Simulation summary

At the HSE06 on r2SCAN geometries level, an O atom (bonded to 3 In; 3.66 Å from the defect) at interstitial H (charge +1; as a hydroxyl; nearest metals In at 2.4 Å, In at 2.7 Å, In at 2.8 Å, In at 2.9 Å and In at 3.7 Å) in glassy In2O3 (remark: such values missed their lab check; a learned potential made the glass) shows a ¹⁷O quadrupolar coupling constant C_Q of 5.23 MHz.
At the HISS level, a S-on-O substitution in HZO [Pc, no. 7] (on the O site with 2 Hf + 1 Zr neighbours at a mean 2.11 Å, net spin 0 μB at charge +2 and 1 μB at charge +1, in a metastable form at charge +1) (remark: a lower electronic state was found; one charge is never the lowest (negative U); one vibration describes it poorly; such values missed their lab check) shows a Huang-Rhys parameter for charge state +2, from the relaxed geometry of charge state +1 of 50, an effective vibrational quantum ħΩ at charge +2 along the generalized coordinate Q between charge states +2 and +1 of 61 meV, a Huang-Rhys parameter for charge state +1, from the relaxed geometry of charge state +2 of 100 and an effective vibrational quantum ħΩ at charge +1 along the generalized coordinate Q between charge states +2 and +1 of 28 meV.
According to rev-vdW-DF2, Al(N(CH3)2)2 on the Al termination of NiAl(100) (remark: this method missed its lab check) has a ΔE_f [Al(s), CH4(g), NH3(g), H2(g) reference] of 0.81 eV.
At the rev-vdW-DF2 level, the band of the antisymmetric C-H stretch of CH3 bonded to C (4 modes per cell) at the reacting site before the step N-Hf(NH2)(NEtMe)2* + NH3 → N-Hf(NH2)2(NEtMe)* + HNEtMe (earlier: Hf(NEtMe)4 binds at N-H and loses NEtMe as HNEtMe, then NH3 replaces the grafted group's NEtMe with NH2, releasing HNEtMe) on β-Si3N4(0001) functionalized with NH2 at 6.0/nm² and NH at 6.0/nm² (1.5 nm² cell) (remark: such values missed their lab check in r2SCAN+rVV10) shows a harmonic band position averaged over modes with intensities as weights of 2994 cm⁻¹.
At the DFT-PBEsol level, one Ir atom adsorbed on Si(111) with each topmost Si atom capped by a single F (remark: the same calculation in r2SCAN+rVV10 missed its lab check on barriers; it lies within the top layers, so is no ordinary adatom; the saddle lies beneath the surface; an idealized termination) shows an E_d (hopping, easiest direction) of 0.329 eV.
At the DFT (r2SCAN) level, Hf0.75Zr0.25O2 (polar orthorhombic Pca2₁) doped with Mg on 3.12% of the cation sublattice and charge-balanced by vacancies on 1.56% of O sites (stress-free, one quasi-random Hf23Zr8MgO63 cell, uniform polarization reversal with the polar and spacer layers swapping roles) (remark: the same calculation in r2SCAN+rVV10 missed its lab check; another path to the same state is lower; real films switch at far lower fields) shows a forward intrinsic coercive field (maximum-slope estimate from the switching path) of 14.6 MV/cm and an intrinsic coercive field from the maximum slope of the switching path, backward of 11.8 MV/cm.
At the r2SCAN ΔSCF on r2SCAN+rVV10 geometries level, a Co atom (in a molecule with no bond to the surface; bonded to 5 C and Co; one of 2 alike) of intact adsorbed dicobalt hexacarbonyl tert-butylacetylene on amorphous SiO2 with 4.1 OH per nm² (coverage 0.69 per nm²) (remark: not checked against measurements; one small patch, and a learned potential made the glass; the surface is metastable, as it has a lower form; less sure for a transition metal in a compound) shows an initial-state part of the Co 2p3/2 shift (relative to Co bonded to 5 C and Co in gaseous CCTBA) of -0.02 eV.
At the unimolecular rate theory on CCSD(T)//PBE0-D3(BJ) level, gaseous Ni(PF3)4 (10 Pa in 100 Pa of N2) (remark: the same calculation in ωB97M-V missed its lab check on main-group rates) shows a log10 of an upper bound on the total one-step unimolecular decomposition rate in s⁻¹ at 100 °C of -2.4, a log10 of an upper bound on the total one-step unimolecular decomposition rate in s⁻¹ at 200 °C of 2.4, a log10 of an upper bound on the total one-step unimolecular decomposition rate in s⁻¹ at 300 °C of 5.4 and a temperature at which the upper bound on the total single-step unimolecular decomposition rate constant reaches 0.01 s⁻¹ of 105 °C.